Calculated properties

TM predicts that the (001) facet of ScBiO3 (space group No. 14) (11.3 Å slab) (remark: doubtful: it includes the strain energy of another functional's geometry) has a specific surface energy of 0.63 J/m². SevenNet-0 (machine-learned potential) predicts that the (11-20) facet of magnesium nitride (space group No. 167) (5.4 Å slab) has a specific surface energy of 1.30 J/m². DFT-r2SCAN gives the (100) facet of NbCuAl (space group No. 107) (7.2 Å slab) a specific surface energy of 2.38 J/m². DFT-r2SCAN predicts that the (110) facet of TaCuZn2 (space group No. 99) (4.0 Å slab) has a specific surface energy of 1.72 J/m².